Calculations on TiNbBi in P4/nmm with HSE06 yield an elastic constant C<sub>33</sub> of 261.1 GPa, an elastic constant C<sub>44</sub> of 79.31 GPa, a polycrystalline Poisson's ratio ν (Hill average) of 0.261, a longitudinal sound speed in the polycrystalline material of 4.916 km s⁻¹, a transverse sound velocity v<sub>t</sub> of the polycrystalline aggregate of 2.794 km s⁻¹ and a Θ<sub>D</sub> (elastic) of 344.4 K. With WC, we obtain for Hf4Mo in R-3m an elastic constant C<sub>33</sub> of 241.2 GPa, an elastic constant C<sub>44</sub> of 42.72 GPa, a polycrystalline Poisson's ratio ν (Hill average) of 0.331, a longitudinal sound speed in the polycrystalline material of 3.876 km s⁻¹, a transverse sound velocity v<sub>t</sub> of the polycrystalline aggregate of 1.949 km s⁻¹ and a Θ<sub>D</sub> (elastic) of 239.8 K. With GGA-PBEsol, we obtain for Li3MoO3H3 in R3 an elastic constant C<sub>33</sub> of 69.32 GPa, an elastic constant C<sub>44</sub> of 16.41 GPa, a polycrystalline Poisson's ratio ν (Hill average) of 0.288, a longitudinal sound speed in the polycrystalline material of 5.329 km s⁻¹, a transverse sound velocity v<sub>t</sub> of the polycrystalline aggregate of 2.909 km s⁻¹ and a Θ<sub>D</sub> (elastic) of 451.5 K. Calculations on Ru2PtNiAl4 in P4mm with GGA-PBEsol yield an elastic constant C<sub>33</sub> of 349.2 GPa, an elastic constant C<sub>44</sub> of 106.2 GPa, a polycrystalline Poisson's ratio ν (Hill average) of 0.290, a longitudinal sound speed in the polycrystalline material of 6.092 km s⁻¹, a transverse sound velocity v<sub>t</sub> of the polycrystalline aggregate of 3.311 km s⁻¹ and a Θ<sub>D</sub> (elastic) of 466.6 K.